First-principles data

Calculations on Ti2FeNiIr2In2 (space group No. 115) with r2SCAN meta-GGA yield a partial DOS of Ti 3d states at E_F per eV and Ti atom of 0.48, a partial DOS of Fe 3d states at E_F per eV and Fe atom of 0.65, a partial DOS of Ni 3d states at E_F per eV and Ni atom of 0.79, a partial DOS of Ir 5d states at E_F per eV and Ir atom of 0.40, a partial DOS of In 5s states at E_F per eV and In atom of 0.026 and a partial DOS of In 5p states at E_F per eV and In atom of 0.22.